r2SCAN+rVV10 run on EtSH adsorbed on fluorinated wurtzite ZnO(0001), with 5.6 bridging F per nm², molecular adsorbate, areal density 0.92 nm⁻² (remark: the slab has an unscreened polarization field; a bond of the surface opens) finished: d_min(S_ads-Zn_surf) = 2.45 Å, S-H(ads)···F hydrogen bond length (shortest, H···F) = 1.97 Å, largest S-H bond length change, adsorbed minus free molecule = 0.010 Å